Computed values

1. TiCoPtAl [F-43m]: r²SCAN interband ε2 (3 eV) 21, interband ε2 (5 eV) 9.4
2. Ca₅Al₂Si₃O₁₄ [C2/c]: r²SCAN elastic constant (C11) 320 GPa, elastic constant (C12) 120 GPa, elastic constant (C13) 72.7 GPa, elastic constant (C22) 322 GPa, elastic constant (C23) 68.8 GPa, elastic constant (C33) 386 GPa
3. Tl₂BaCeF₈ [Pmmm]: r²SCAN hole mass (along b) 2.0 m_e, hole mass (along a) 4.3 m_e, hole mass (along c) 26 m_e
4. K5SbO4F2 [Amm2]: r2SCAN shifted to the HSE06 gap refractive index at long wavelengths 1.54, electronic permittivity 2.37, refractive index at 589 nm 1.56, birefringence at long wavelengths 0.004, birefringence at 589 nm 0.005, Abbe number 40
5. BiMn3(BO3)4 [C2]: r2SCAN+U shifted to the HSE06 gap refractive index at 589 nm (perpendicular to the ab plane) 1.88, refractive index at 589 nm (at 3° from a) 2.15, refractive index at 589 nm (at 3° from b) 2.19
6. Ho₄Rh₇Ge₆ [Im-3m]: r²SCAN states at the Fermi level 0.50 per eV per atom
7. Co₅Zn₂GeB₂ [P4/mbm]: r²SCAN electrons per atom (filled shells, Ge 4p) 3.1, band centre from the Fermi level (filled shells, Ge 4p) -4.82 eV, electrons per atom (filled shells, B 2p) 2.8, band centre from the Fermi level (filled shells, B 2p) -4.85 eV
8. hexagonal rubidium hexafluorogermanate [P6₃mc]: r2SCAN + spin-orbit coupling valence spin splitting 0.00 meV, conduction spin splitting 0.00 meV
9. GaCr5S8 [Cm]: r²SCAN field gradient Vzz (Ga) 1.00 ×10²¹ V/m², field gradient's asymmetry (Ga) 0.38, quadrupole coupling size (Ga) 4.15 MHz, highest NQR line (Ga) 2.12 MHz
10. Nb₂AuC [R-3m]: r²SCAN unscreened plasma energy of free electrons 4.93 eV, least unscreened plasma energy over polarisations 4.17 eV, lowest plasmon 17.42 eV, sunlight absorbed by an opaque piece 43 %, daylight through a 10 nm film 25 %, width of hyperbolic range 0.00 eV
11. Gd2MgGe2 [P4/mbm]: r²SCAN electrons per atom (filled shells, Ge 4p) 3.2, band centre from the Fermi level (filled shells, Ge 4p) -2.51 eV
12. ThRhSn [P-62m]: r²SCAN elastic constant (C11) 186 GPa, elastic constant (C12) 86.9 GPa, elastic constant (C13) 102 GPa, elastic constant (C33) 209 GPa, elastic constant (C44) 59.4 GPa